crystal	case	method	remark	sum of the two in-plane components of the infrared intensity per cell [km/mol]
OH-terminated α-cristobalite SiO<sub>2</sub>(101) with 4.9 single Si-OH groups per nm²	band of the Si-O stretch of OH bonded to Si (mixed with the bend of OH bonded to Si; motion of the slab's own bonds; the higher in wavenumber of 2 such; 2 modes per cell) at the reacting site after the step O-SiMe3* + AlMe2(OiPr) → O-AlMe(OiPr)* + SiMe4 (earlier: SiMe3(NMe2) binds at O-H and loses NMe2 as HNMe2), simulation cell of 1.6 nm²	GGA-PBEsol	not checked against measurements; the product may have lower forms; rough, from few k-points	130